Computed values

According to PBEsol, GaAl5P6 (space group Cm) (ε_biax = +1% in the (100) plane) has a unit cell dimension a of 16.69 Å, a b lattice parameter of 3.905 Å, a c lattice constant of 7.808 Å, a volumetric mass density of 2.622 g/cm3, a mean nearest-neighbour distance of 2.373 Å and a distance from aluminum to the closest atom in its first coordination shell of 2.373 Å.
According to PBE+D3(BJ), Janus SnSSe (remark: doubtful) has a static relative permittivity of 18.3.
According to PBE+D3(BJ), WMoS3Te (space group P3m1) (-1.5% biaxial strain in the (0001) plane) has a lattice strain perpendicular to the (0001) planes of 0.526 %.
At the r2SCAN level, Ni (space group Fm-3m) shows a bulk modulus B of 216 GPa. In the lab, it shows a bulk modulus of 190 GPa (adiabatic).